optB86b-vdW gives hetaerolite (ZnMn2O4) a spin magnetic moment μS on the manganese atom of 3.08 Bohr magnetons.

HSE06+D3 predicts that iron pyrite (FeS2) has a spin magnetic moment μS on the iron atom of 0.00 Bohr magnetons.